Computed values

[r²SCAN+rVV10] GaSiS3 in P-31m, trigonal: valence-band separation E_v1 − E_v2 = 0.37 eV
[r²SCAN] BaCa3Ge2 in Pmc21: 5p orbital population per Ba atom (occupied states) = 6.0, centre of gravity of the occupied Ba 5p states with respect to the top of the valence band = -13.63 eV, 4s orbital population per Ge atom (occupied states) = 1.7, centre of gravity of the occupied Ge 4s states with respect to the top of the valence band = -7.23 eV, 4p orbital population per Ge atom (occupied states) = 4.5, centre of gravity of the occupied Ge 4p states with respect to the top of the valence band = -0.95 eV
[r²SCAN+rVV10] C11H15Cl2NO6 in P-1, triclinic: mean atomic volume = 9 Å³/atom
[r²SCAN+rVV10 shifted to the HSE06 gap] Cd4Te3Se in P-43m, cubic: α_dir(589 nm) = 5.3 per μm, photovoltaic efficiency limit of a 0.5 μm film from direct optical transitions = 31.0 %
[r²SCAN+U] Ca2CrReO6 in P21/c: volume scaling exponent of the magnetic moment = 0.39, bulk modulus (K) = 188 GPa
[r²SCAN] ZrTi3C2Sb2 in P3m1, trigonal: N(E_F) including spin-orbit coupling = 0.64 per eV per atom
[r²SCAN] PrNi2As2 in P4/nmm, tetragonal: interband part of Im ε(ω) at a photon energy of 3 eV = 11, interband part of Im ε(ω) at a photon energy of 5 eV = 8.0
[HSE06] RbSrPO4 in Pnma, orthorhombic: computed electronic band gap = 7.0 eV
[r²SCAN+rVV10] PdIBr4 in P-1, triclinic: Pd–Br nearest-neighbor distance = 2.47 Å, I–Br nearest-neighbor distance = 2.69 Å
[r²SCAN] LaMgCuGa in F-43m, cubic: spectral position of the reflectivity minimum = 460 nm, reflectance at the dip = 50 %
[r²SCAN] MnCu5Ge2 in P4/mmm, tetragonal: density of states at the Fermi level = 0.29 per eV per atom
[r²SCAN] HfZrAs2 in P63mc, hexagonal: modulus of elasticity in shear = 71.8 GPa, Young modulus = 182 GPa, Poisson ratio = 0.27, theoretical density = 8.65 g/cc, bulk modulus (K) = 130 GPa, A^U = 0.94